Computed values

As$_{4}$S (space group Cmcm) by r2SCAN => total magnetic moment per atom 0.0 Bohr magnetons per atom
Bi$_{4}$Pd$_{3}$Sm$_{3}$ (space group I$\bar{4}$3d), compare: mixture by RPBE (remark: 4f levels left out) => RPBE equilibrium volume 26.48 Å³ per atom, RPBE enthalpy of formation ΔH$_{f}$ at 0 K -0.756 eV atom⁻¹
OsSi2P4 (space group Cmc21) by r2SCAN => theoretical density 5.34 g/cm³, E$_{compound}$ − E$_{competing}$ phases 71 meV atom⁻¹, E$_{coh}$ 4.77 eV atom⁻¹
Ca$_{4}$O$_{6}$Pd (space group R$\bar{3}$c) by r2SCAN => theoretical density 4.33 g/cm³, E$_{compound}$ − E$_{competing}$ phases -2 meV atom⁻¹, E$_{coh}$ 5.22 eV atom⁻¹